Computed values

With PBEsol ΔSCF on r²SCAN+rVV10 geometries, we obtain for a surface Rh atom (bonded to 9 Rh, and to F of the adsorbate; level with the adsorbate-free surface's top heavy atom; one of 5 alike) beside reacted SF6 (split into F3S (on Rh) and 3 × F (on Rh)) on pristine rhodium (111) substrate (coverage 1.01 per nm²) (remark: its lab check passed, but had no case like this; other products may be lower) a core-level Rh 3d5/2 binding energy (from the Fermi level, calibrated to one measured line) of 306.85 eV and a core-level Rh 3d5/2 binding-energy shift (relative to the substrate's own line) of -0.36 eV.